Calculated properties

| formula | space group | functional | result |
|---|---|---|---|
| InZrSb | P4/nmm, #129 | r²SCAN+rVV10 | mean Bader basin volume (Zr) 17.0 Å³; mean Bader basin volume (In) 25.4 Å³; mean Bader basin volume (Sb) 30.9 Å³ |
| K3Sm2TbSe6 | C2/m | r²SCAN+rVV10 | hole mass (along b) 0.51 m_e; hole mass (along a) 0.52 m_e; hole mass (normal to the ab plane) 2.8 m_e |
| SnPd$_6$Ba$_2$B | R$\bar{3}$m, #166 | DFT-r2SCAN | energy of formation -0.58 eV/atom |
| YCoC | P42/mmc | r²SCAN with spin–orbit coupling | orbital moments (spins along c, Co) 0.049 μB; orbital moments (spins along a, Co) 0.062 μB |
| SnZrSc$_2$B | P4/mmm, #123 | DFT-r2SCAN | bulk modulus 100 GPa |
| Ga$_2$PdMgSr | Imm2, #44 | DFT-r2SCAN | states at the Fermi level per eV per atom of its element (Sr 4d) 0.63; states at the Fermi level per eV per atom of its element (Pd 4d) 0.21; states at the Fermi level per eV per atom of its element (Ga 4s) 0.049; states at the Fermi level per eV per atom of its element (Ga 4p) 0.64 |
| InRh$_5$Ti$_4$ | P4/mmm, #123 | DFT-r2SCAN | calculated band gap 0.00 eV |
| Pu$_2$AgKS$_4$ | Cmcm, #63 | DFT-r2SCAN | volume 25.2 Å³/atom |
| SnZrS$_4$ | C2/m, #12 | r²SCAN+rVV10 | gap slope with pressure -159 meV/GPa; calculated gap slope with log volume 4.11 eV; calculated least direct gap slope with log volume 3.07 eV; hydrostatic bulk modulus 25.9 GPa |
| Nb$_3$HfC$_2$As$_2$ | P3m1, #156 | DFT-r2SCAN | states at the Fermi level per eV per atom of its element (Hf 5d) 0.26; states at the Fermi level per eV per atom of its element (Nb 4d) 0.42; states at the Fermi level per eV per atom of its element (C 2p) 0.064; states at the Fermi level per eV per atom of its element (As 4s) 0.011; states at the Fermi level per eV per atom of its element (As 4p) 0.11 |
| Tl2PuSnTe4 | P2/m | r²SCAN+rVV10 | electrons per atom (filled shells, Tl 6s) 1.9; band centre from the Fermi level (filled shells, Tl 6s) -4.81 eV; electrons per atom (filled shells, Tl 6p) 1.1; electrons per atom (filled shells, Pu 6d) 2.3; electrons per atom (filled shells, Pu 5f) 5.3; band centre from the Fermi level (filled shells, Pu 5f) -1.24 eV |
| Sn$_9$Ca$_2$Sr | P4/mmm, #123 | DFT-r2SCAN | mean Bader charge (Sr) 1.28 e; mean Bader charge (Ca) 1.33 e; mean Bader charge (Sn) -0.44 e |
| IrScMnO$_6$ | P$\bar{3}$1c, #163 | r²SCAN+U | magnetisation 0.12 T; spin polarisation at Fermi level 88 % |
| Ag$_2$Y$_3$Si$_3$ | Cmcm, #63 | DFT-r2SCAN | states at the Fermi level 0.23 per eV per atom |
| Pt$_4$Ni$_4$V | I4/mmm, #139 | DFT-r2SCAN | reflectance (450 nm) 71 %; reflectance (550 nm) 72 %; reflectance (633 nm) 70 %; reflectance (650 nm) 70 % |
| IrRhBaP$_2$ | I$\bar{4}$m2, #119 | DFT-r2SCAN | bulk modulus 104 GPa |
| In$_4$NiBa | Cmcm, #63 | DFT-r2SCAN | field gradient Vzz (Ba) 5.56 ×10²¹ V/m²; field gradient's asymmetry (Ba) 0.76; quadrupole coupling size (Ba) 31.7 MHz; highest NQR line (Ba) 17.3 MHz; field gradient Vzz (Ni) -0.82 ×10²¹ V/m²; field gradient's asymmetry (Ni) 0.18 |
| Co$_3$Ti$_2$ | I4/mmm, #139 | DFT-r2SCAN | mean interband ε2 from 800 to 2500 nm 25 |
| InVBr3 | Pnma | r²SCAN+U+rVV10 | electron mass (along b) 0.28 m_e; electron mass (along a) 0.50 m_e; electron mass (along c) 21 m_e |
| FeCO$_7$S | P$\bar{1}$, #2 | r²SCAN+U+rVV10 | bulk over shear modulus 1.68; longitudinal sound speed 4.11 km/s; transverse sound speed 2.37 km/s; mean sound speed 2.63 km/s; Debye temperature 339 K; minimum lattice thermal conductivity 0.92 W/(m K) |
| Sc4Ir2Cu3 | P-3m1 | DFT-r2SCAN | width of hyperbolic range 0.00 eV; mean interband ε2 from 800 to 2500 nm 45 |
| SrAsSe$_3$ | P2$_1$/c, #14 | r²SCAN+rVV10 | field gradient Vzz (Sr) -2.40 ×10²¹ V/m²; field gradient's asymmetry (Sr) 0.42; quadrupole coupling size (Sr) 17.7 MHz; highest NQR line (Sr) 2.90 MHz; field gradient Vzz (As) -1.04 ×10²¹ V/m²; field gradient's asymmetry (As) 0.86 |
| SnPt$_2$Ba$_2$ | Immm, #71 | DFT-r2SCAN | energy of formation -0.85 eV/atom |
| Al$_{14}$GaZn | Amm2, #38 | DFT-r2SCAN | mean Bader charge (Zn) -0.50 e; mean Bader charge (Ga) -0.82 e; mean Bader charge (Al) 0.09 e |
| Fe$_4$Ta | I4/m, #87 | DFT-r2SCAN | site moments (Ta) -0.60 μB; site moments (Fe) 2.51 μB |
| GaY$_3$C | Pm$\bar{3}$m, #221 | DFT-r2SCAN | states at the Fermi level 0.071 per eV per atom |
| PtNiSrSi$_2$ | I$\bar{4}$m2, #119 | DFT-r2SCAN | mean Bader basin volume (Sr) 16.8 Å³; mean Bader basin volume (Ni) 14.6 Å³; mean Bader basin volume (Pt) 24.0 Å³; mean Bader basin volume (Si) 16.2 Å³ |
| WNBr3 | P-1 | r²SCAN+rVV10 | mean Bader basin volume (W) 12.2 Å³; mean Bader basin volume (N) 15.1 Å³; mean Bader basin volume (Br) 35.8 Å³ |
| Ta5Ru6Cu | Immm | DFT-r2SCAN | elastic constant (C11) 396 GPa; elastic constant (C12) 228 GPa; elastic constant (C13) 167 GPa; elastic constant (C22) 340 GPa; elastic constant (C23) 231 GPa; elastic constant (C33) 400 GPa |
| Ba2PbPuO6 | Fm-3m | DFT-HSE06 | calculated least direct gap 2.82 eV |
| RhGdTe | F$\bar{4}$3m, #216 | DFT-r2SCAN | sizes of spin moments (with spin-orbit coupling, Gd) 7.02 μB; sizes of spin moments (with spin-orbit coupling, Rh) 0.16 μB; net spin moment (with spin-orbit coupling) 6.97 μB per formula unit |
| Fr$_8$CmO$_6$ | P$\bar{1}$, #2 | r²SCAN+rVV10 | nearest neighbours (Cm–O) 2.13 Å; nearest neighbours (Fr–O) 2.66 Å |